DFT results

Formula; Symmetry; Method; Result
Zr-Pd-Al-Bi compound Zr2Pd2AlBi; #122; r²SCAN; "largest thickness-shear coupling k² 0.2 %; max. e31,f (clamped film) 0.17 C/m²; max. energy harvesting FoM 0.14 GPa"
gallium(III) oxide; #194; r²SCAN; "one-dimensional rms displacement of Ga atoms at 298 K 0.066 Å; one-dimensional rms displacement of O atoms at 298 K 0.071 Å"